Simulation summary

crystal & space group & system & functional & remark & conduction-band effective mass [mₑ] \\
\hline
YTiAl₂O₆ & R3 & - & LAK & - & 4.09 \\
Mo₄Se₅Te₃ & Pm & - & LDA & doubtful & 0.74 \\
CsTlTiF₆ & P3m1 & -3% uniaxial strain along [11-20], other dimensions held & GGA-PBEsol & doubtful & 6.82 \\
SrZrO₃ & Pm-3m & on the lattice of SrTiO3 & revTPSS & - & 0.43 \\